{"compound": "Ru(0001), with a quarter layer of O in hcp hollows (2×2)", "system": "Si atom (in C4H11NSi; bonded to H and N, and to O and Ru of the surface) of reacted SiH3(NEt2) (split into C4H11NSi (on O and Ru) and 2 × H (on Ru)), coverage 0.99 per nm²", "method": "r2SCAN ΔSCF on r2SCAN+rVV10 geometries", "remark": "not checked against measurements; other products may be lower", "core-level Si 2p3/2 binding-energy shift (relative to Si bonded to 3 H and N in gaseous SiH3(NEt2), after adding the adsorbate-free surface's work function) [eV]": -1.17, "initial-state part of the Si 2p3/2 shift (relative to Si bonded to 3 H and N in gaseous SiH3(NEt2), after adding the adsorbate-free surface's work function) [eV]": 1.60, "final-state (screening) part of the Si 2p3/2 shift (relative to Si bonded to 3 H and N in gaseous SiH3(NEt2), after adding the adsorbate-free surface's work function) [eV]": -2.77}
{"compound": "MoOCl4* → MoCl4* + O* on tetragonal MoSi2(112), Si-terminated, 6.5 CH3 nm⁻² precoverage", "system": "surface cell area 1.24 nm²", "method": "optB88-vdW//rev-vdW-DF2", "remark": "the same calculation in rev-vdW-DF2 missed its lab check on clean surfaces' barriers; the layer has a lower arrangement that the search missed; the saddle has no imaginary mode on a rigid slab; the surface itself rearranges; the layer rearranges into a higher form than its reference, and a lower one may exist; may include a further rebuilding of the surface; any barrier to entering the layer is left out", "E_TS relative to the gas-phase reactant [eV]": -0.28}